When In on Pd's site in amorphous Pd80Si20 (mean over sites) is calculated with r²SCAN (remark: this method missed its lab check; a learned potential made the glass; some hops end in hardly any well; only 2 sites gave a value; sites were chosen for an easy hop of the host's atom), the Q − Q_self for the vacancy hop, with Pd as the self-diffusing atom (barrier difference less binding) is -0.37 eV.